crystal & case & functional & remark & result \\
\hline
amorphous SiO₂ (4.1 OH/nm²) after the reaction Mo(CO)₆ → Mo(CO)₅* + CO & reaction Mo(CO)5* + H2 → Mo(CO)4(H2)* + CO, in-plane cell area 1.45 nm² & ωB97M-V//r²SCAN+rVV10 & not checked against measurements; one patch of a glass that a learned potential made; the slab has a lower form & reaction energy (from the separated reactants to the adsorbed products) 0.59 eV; reaction energy (from the separated reactants to the separated products) 0.73 eV; desorption energy of the gaseous product 0.14 eV \\
amorphous TiO₂ with 4.1 OH/nm² & reaction [C4H9S]* + MoCl5 → Cl* + [C4H9S]MoCl4 at a full inhibitor layer of butanethiol (bound by BuSH + OH* → C4H9S* + H2O; 2.7 per nm²), less one molecule per cell,, in-plane cell area 1.46 nm² & r²SCAN+rVV10 & not checked against measurements; one patch of a glass that a learned potential made; the separated products may be too high & reaction energy (from the separated reactants to the separated products) -0.66 eV \\
surface reaction O₂(ad) → 2 O(ad) on Ru(101̄5) with coadsorbed C₂H₅ (5.9 nm⁻²) & slab cell with a surface area of 1.35 nm² & RPBE//rev-vdW-DF2 & not checked against measurements; it may split as it lands; the layer rearranges into a lower form than its reference; the layer has a lower arrangement that the search missed; the search may have missed a lower arrangement of the layer & reaction energy (each species adsorbed separately) -3.51 eV \\
elementary step SiCl(CH₃)₃* + * → SiCl(CH₃)₂* + CH₃* on Ir(111) & - & RPBE//rev-vdW-DF2 & not checked against measurements & reaction energy (each species adsorbed separately) -0.63 eV \\